First-principles data

[r2SCAN+rVV10] rubidium silver chloride Rb2AgCl7 in No. 12, (010)-oriented surface, 10.3 Å thick layer: ionization energy = 7.16 eV
[DFT-HSE06] RbIn4I5 in I4/m, (110) surface, 7.7 Å film: ionization energy = 5.60 eV
[DFT-PBEsol] Cd2Ge2P3As in C2: vt (polycrystal) = 2.667 km s⁻¹, Debye temperature derived from elastic moduli = 312.1 K
[MS1] intermetallic ScHfIrPd in No. 216: density of electronic states g(E) within roughly 0.4 eV on either side of the Fermi level = 0.604 states/eV per atom
[SevenNet-l3i5 (machine-learned potential)] lithium chromium selenide LiCrSe2 in No. 166, (11-20)-oriented surface, 7.3 Å thick layer: surface formation energy = 0.61 J m⁻²
[MACE-MPA-0 (machine-learned potential)] ScNi2 in Fd-3m, Ti substituting for Sc, 1 in 8: energy of substitution = 0.52 eV
[DFT-HSE06] GaIn5P3As3 in No. 6, Vac_In^{0} center (site 4 of 5), 24-atom simulation cell, with respect to the elemental phases (remark: doubtful: it includes the strain energy of another functional's geometry): E_f = 4.94 eV
[DFT-HSE06] Cs2HfCl4Br2 in C2/m: V/N = 35.1 Å³ per atom
[vdW-DF-C09] intermetallic NiPtBi2 in No. 164, (11-20)-oriented surface, 10.7 Å thick layer: surface formation energy = 1.13 J m⁻²
[DFT-PBEsol] aluminum germanide Al8Ge in No. 139, Vac_Al^{0} center (next to 11 Al and 1 Ge), 27-atom supercell (remark: doubtful): density of electronic states g(E) within roughly 0.4 eV on either side of the Fermi level = 0.422 states/eV per atom
[rVV10] PtTiSTe3 in No. 156, Pt_Ti^{0} center, 24-atom supercell (remark: doubtful): total magnetization of the cell = 0.000 μB
[DFT-HSE06] titanium rhodium phosphide TiRhP in No. 157: density of electronic states g(E) within roughly 0.4 eV on either side of the Fermi level = 0.404 states/eV per atom
[DFT (LDA)] intermetallic MgTaPt2 in No. 123, (110)-oriented surface, 12.1 Å thick layer: density of electronic states g(E) within roughly 0.2 eV on either side of the Fermi level = 0.616 states/eV per atom
[BEEF-vdW] intermetallic Fe3Co2Pt4 in No. 12, (100)-oriented surface, 7.9 Å thick layer: vacuum work function = 4.67 eV
[DFT-PBEsol] zirconium niobium chromium carbide ZrNb4CrC6 in No. 10, Zr_Nb^{0} center (site 2 of 2), 24-atom simulation cell, with respect to the elemental phases (remark: not the ground state): E_f = -0.37 eV
[rMS-RPBEl] scandium rhenium oxide Sc6ReO12 in No. 148, Vac_Sc^{0} center, 38-atom simulation cell, with respect to the elemental phases (remark: doubtful: it includes the strain energy of another functional's geometry): E_f = 9.58 eV